Computed values

CCCHC(O)CO on Rh(100) by rev-vdW-DF2 (remark: this method missed its lab check) -> energy of formation from CH₄(g), H₂O(g) and H₂(g) 6.40 eV
amorphous In-Ga-Zn oxide (In:Ga:Zn = 5:1:6), O atom (bonded to 1 In and 3 Zn; 3.09 Å from the defect) at interstitial H (charge -1; as a hydroxyl; nearest metals Zn at 2.3 Å, In at 2.5 Å, Ga at 2.8 Å, In at 3.0 Å and Zn at 3.2 Å) by r²SCAN (remark: such values missed their lab check; a learned potential made the glass; it may ionize in a larger cell; metals trap two of the electrons, and in HSE06 such forms are almost never as stable as charge +1; includes a lasting rearrangement of the glass) -> NQCC C_Q for ¹⁷O 2.52 MHz, EFG tensor asymmetry 0.69
reaction Si(CH3)(N(CH3)2)* → SiN(CH3)2* + CH3* on W(110) by harmonic transition-state theory on r²SCAN+rVV10//rev-vdW-DF2 (remark: the same calculation in rev-vdW-DF2 missed its lab check on barriers) -> lg(k_fwd/s⁻¹) at 200 °C 1.8, lg(k_fwd/s⁻¹) at 300 °C 3.7, lg(k_fwd/s⁻¹) at 400 °C 5.0, base-10 logarithm of the per-site reverse rate constant in s⁻¹ at 300 °C and unit coverages -0.8
Pt(MeCp)Me3 adsorbed on bare GaAs(110), molecularly adsorbed at 0.74 per nm² by r²SCAN+rVV10 (remark: this method missed its lab check; partly dissociated, with a bond stretched by over 18%) -> adsorption energy (negative if bound) -1.06 eV
protonolysis reaction RuCl₄(g) + HCOOH(g) → Ru(HCOO)Cl₃(g) + HCl(g) by ωB97X-D3(BJ) (ωB97X-V for some structures) (remark: a ground state's spin is unsure) -> reaction entropy change ΔS at 298 K and a pressure of 1 bar -13.8 J/(mol K), zero-point vibrational energy contribution to the heat of reaction -9.7 kJ mol⁻¹
orthorhombic-phase (100) Hf₀.₅Zr₀.₅O₂ on top of a-SiO₂, Hf atom (bonded to 5 O at 1.98 to 2.34 Å and 1 H at 1.99 Å; bonded to the added H; 1.3 Å into the orthorhombic Hf0.5Zr0.5O2 from the interface) at an O vacancy with added 2 H (charge -2; 0.1 Å into the amorphous SiO2 from the interface) in a stack by HSE06 ΔSCF (remark: atoms' shifts narrowly missed their lab check; one small model of the interface; the alloy is an ordered stand-in; the frozen core made Hf's shifts 21% too large in test molecules) -> Hf 4f core-level shift (CLS) referenced to the same atom in the defect-free cell -1.22 eV
sixfold-coordinated site on ScF₃(100), ligand transfer F* + HCl → Cl* + HF, which hands Cl to a top Sc atom (originally bonded to 6 F), 1.62 nm² surface cell by RPBE//r²SCAN+rVV10 (remark: not checked against measurements) -> energy of the deepest well located, relative to the separated reactants -0.49 eV, ΔE_reaction, most strongly bound state found to noninteracting products 0.77 eV
hydroxylated monoclinic HfO2(-111), with 2.3 terminal OH and 2.3 bridging OH per nm², band of the bend of OH bonded to Hf (one mode per cell) at the reacting site before the step O-H* + TiCl4 → O-TiCl3* + HCl, 1.3 nm² cell by PBEsol (remark: not checked against measurements) -> IR intensity per cell with the field normal to the surface 16 km/mol
α-cristobalite SiO₂(101) with a single-silanol density of 4.9 nm⁻², band of the umbrella of CH3 bonded to Si (3 modes per cell) at the reacting site before the step O-SiMe3* + SiH2Cl2 → O-SiH2Cl* + SiMe3Cl (earlier: SiMe3(NMe2) binds at O-H and loses NMe2 as HNMe2), cell area 1.6 nm² by PBEsol (remark: such values missed their lab check in r2SCAN+rVV10) -> intensity-weighted average harmonic wavenumber 1216 cm-1
clean Ir(111), surface Ir atom (bonded to 9 Ir, and to Cl and W of the adsorbate; 0.1 Å above the adsorbate-free surface's top heavy atom) beside intact adsorbed WOCl4, coverage = 0.98/nm2 by r²SCAN ΔSCF on r²SCAN+rVV10 geometries (remark: its lab check passed, but had no case like this; partly dissociated, with a bond stretched by over 18%; at best metastable, as a reacted form is lower) -> Ir 4f7/2 binding energy (referenced to the Fermi level, calibrated to one measured line) 60.58 eV, Ir 4f7/2 CLS relative to the substrate component -0.22 eV, Ir 4f7/2 BE shift from the substrate line (initial-state part only) -0.27 eV, final-state contribution to the Ir 4f7/2 core-level shift relative to the substrate peak 0.05 eV
MgO (Fm-3m), interstitial Fe, in the lowest form on its migration path by r²SCAN (remark: a rival form or path lies close; the supercell may bias an open shell's anisotropy; not checked against measurements) -> lowest principal value of the force dipole tensor at defect charge q = 0 (positive when it dilates the crystal) 21.8 eV, intermediate eigenvalue of the elastic dipole tensor in charge state 0 (positive for lattice expansion) 25.1 eV, maximum eigenvalue of the elastic dipole tensor P_ij for q = 0 (positive = expansive) 39.2 eV
gaseous Si(GeH3)(OMe)3, name: (germyl)trimethoxysilane by binary-encounter-Bethe (BEB) theory on G0W0 levels//ωB97X-D3(BJ) (remark: not checked against measurements) -> Maxwellian electron-impact ionization rate coefficient at T_e = 2 eV 3.9e-16 m³/s, Maxwellian electron-impact ionization rate coefficient at T_e = 3 eV 3.6e-15 m³/s, Maxwellian electron-impact ionization rate coefficient at T_e = 5 eV 2.6e-14 m³/s, Maxwellian electron-impact ionization rate coefficient at T_e = 10 eV 1.4e-13 m³/s
wurtzite AlN (P63mc), vacancy of Al next to a vacancy of N, net spin 1 μB at charge +1 and 0 μB at charge 0, in a metastable form at charge 0 by HSE06 (remark: such values missed their lab check) -> full width at half maximum of the emission band at 0 K for electron capture at charge +1 0.57 eV
ZrN (Fm-3m), randomly placed Ru atoms on Zr sites, 2.9 per 100 lattice sites, or 6% of the Zr sites by PBEsol -> typical spacing from one ruthenium atom to the closest other ruthenium atom 4.91 Å, typical nearest-neighbor distance from Ru to Zr 3.08 Å, typical nearest-neighbor distance from Ru to N 2.20 Å, typical spacing from one zirconium atom to the closest other zirconium atom 3.17 Å, typical nearest-neighbor distance from Zr to N 2.25 Å, typical spacing from one nitrogen atom to the closest other nitrogen atom 3.17 Å
amorphous oxide with a metal composition of In:Ga:Zn = 3:2:1, Ga atom (bonded to 4 O; to 6 O without the defect; 2.49 Å from the defect) at an O vacancy (charge +2; the missing O was bonded to 1 In, 2 Ga and 1 Zn; nearest metals Zn at 2.4 Å, Ga at 2.5 Å, In at 2.8 Å, Ga at 2.9 Å and Ga at 3.5 Å) by r²SCAN (remark: such values missed their lab check; a learned potential made the glass) -> gallium-71 quadrupolar coupling C_Q -13.5 MHz, EFG tensor asymmetry 0.65
V2AlC (P63/mmc), MAX-phase structure, in shear on (0001) along [2-1-10], other stresses relaxed by PBEsol -> true shear stress at a shear strain of 1.4% 2.23 GPa, true shear stress at a shear strain of 3.5% 5.49 GPa, true shear stress at a shear strain of 7% 10.3 GPa, true shear stress at a shear strain of 10.5% 13.9 GPa, true shear stress at a shear strain of 12.2% 15.0 GPa, true shear stress at a shear strain of 14% 15.4 GPa
conversion of RuF₅* + Al* to RuF₄* + AlF* over RuAl(110) with a mixed Al–Ru termination by harmonic transition-state theory on r²SCAN+rVV10//rev-vdW-DF2 (remark: the same calculation in rev-vdW-DF2 missed its lab check on barriers; the energy of spin polarization is rev-vdW-DF2's; the slab's lower magnetic state isn't used) -> base-10 logarithm of the per-site reverse rate constant in s⁻¹ at 300 °C and unit coverages -6.1
cubic indium phosphide (F4̄3m), (Be_In + Se_P) complex, global-minimum configuration found for each charge state by HSE06 -> lowest principal value of the force dipole tensor at defect charge q = 0 (positive when it dilates the crystal) -8.1 eV, intermediate eigenvalue of the elastic dipole tensor in charge state 0 (positive for lattice expansion) -8.1 eV, maximum eigenvalue of the elastic dipole tensor P_ij for q = 0 (positive = expansive) -6.6 eV
amorphous In-Zn mixed oxide with a molar In-to-Zn ratio of 2:1, O atom (bonded to 3 In and 1 Zn; 3.04 Å from the defect) at an O vacancy with one H 2.8 Å away (charge -1; as H on metal; the missing O was bonded to 3 In; the metals nearest to the vacant site are In at 1.4 Å, Zn at 2.0 Å, Zn at 2.4 Å, In at 2.5 Å and Zn at 3.2 Å) by LAK on r²SCAN geometries (remark: such values missed their lab check; a learned potential made the glass; the structure isn't a minimum in HSE06; it may ionize in a larger cell; metals trap two of the electrons, and in HSE06 such forms are almost never as stable as charge +1; the sign means little, as η is near 1) -> NQCC C_Q for ¹⁷O -2.87 MHz
hafnium carbide (Fm3̄m), rhodium interstitial migration by PBEsol on r²SCAN geometries (remark: not checked against measurements) -> migration barrier in all three dimensions 1.72 eV, highest saddle-point energy along the Rh diffusion path relative to bulk Rh 8.96 eV, energy of the true interstitial relative to the lowest-energy configuration, in which it occupies a host site 1.22 eV, direct interstitial hopping barrier (no intermediate substitutional configuration) 0.50 eV
V_O–F complex near the a-Al₂O₃/β-Ga₂O₃(2̄01) interface, at a depth of 1.4 Å in amorphous Al₂O₃ from interface 1 by r²SCAN (remark: one site in one model; shallow levels aren't counted) -> stable charge across the gap of β-Ga2O3 1 e
nickel monosilicide (Pnma), randomly placed Cu atoms on Ni sites, c = 6.2/100 per lattice site, or 12% relative to Ni sites only by LDA on PBEsol geometries -> electronic density of states at the Fermi energy, N(E_F) 0.30 states/(eV atom)
HZO (Pc), (Si_Hf + v_O) complex, O position, neighbour shell 2 Hf + 2 Zr averaging 2.19 Å, spin moment 1 μB at q = +1, 0 μB at q = 0, metastable at q = 0 by DD-r²SCAN (remark: one charge is never the lowest (negative U); such barriers missed their lab check, and real ones can be far lower) -> ΔE_b for electron capture, q = +1 (classical, from potential energy curves along the configuration coordinate) 0.25 eV, Marcus barrier for electron capture in charge state +1 0.18 eV
Zn/La co-doped CaTiO₃ perovskite (1 Zn replacing Ti and 2 La replacing Ca per 8 f.u.), minimum-energy configuration among those sampled, fully optimized, P1 symmetry, a ≤ b ≤ c in pseudocubic notation by PBEsol (remark: the same calculation in r2SCAN+rVV10 missed its lab check; the perovskite cell's tilts and polarity may come from its cation order; the cell is polar, so this may be a frozen ferroelectric's response) -> wavenumber of the soft transverse optical phonon polarised along a 77 cm-1, polar soft-mode frequency ω_SM along b 102 cm-1, soft phonon frequency for polarization along c 125 cm-1, relative contribution of the soft mode to the lattice dielectric constant along a 0.50, fraction of the b-axis ionic permittivity due to the soft mode 0.11, proportion of the ionic dielectric response along c arising from the soft phonon 0.19